We ran r²SCAN molecular dynamics on the recoil ejection of HfF from the surface of rearranged form of amorphous HfO2 with F, then modified (O replaced by 2 F: 1.7 per nm²) (kick along the outward normal to the group HfF as a whole, which has 1 Hf-O and 6 Hf-F bonds to the surface and whose Hf lies 1.76 Å below the highest atom, 1.19 nm² cell at 0 K, one trajectory after a recoil of 16.27 eV, the departing fragment being the kicked atoms with any ligands that hung on them, less any that have broken away) (remark: may be off, as the trajectory didn't conserve energy well; a learned potential made the glass) and found that its total on-site magnetic moment of the departing fragment's atoms at 14.39 fs is 0.00 μ_B, its total on-site magnetic moment of the departing fragment's atoms at 28.76 fs is 0.00 μ_B, its total on-site magnetic moment of the departing fragment's atoms at 43.95 fs is 0.00 μ_B, its total on-site magnetic moment of the departing fragment's atoms at 63.66 fs is 0.00 μ_B, its total on-site magnetic moment of the departing fragment's atoms at 88.55 fs is 0.00 μ_B and its total on-site magnetic moment of the departing fragment's atoms at 115.1 fs is 0.00 μ_B.